Simulation summary

[r2SCAN meta-GGA] low-density amorphous InGaZnO₄ (5.24 g/cm³), O atom (bonded to 1 In, 1 Ga and 2 Zn; 2.82 Å from the defect) at an O vacancy (charge 0; the missing O was bonded to 1 In, 1 Ga and 1 Zn; nearest metals Ga at 1.5 Å, In at 1.9 Å, Zn at 3.0 Å, Zn at 3.4 Å and Zn at 3.7 Å) (remark: such values missed their lab check; a learned potential made the glass): ¹⁷O NMR quadrupolar coupling parameter C_Q = 0.92 MHz, electric field gradient asymmetry parameter = 0.52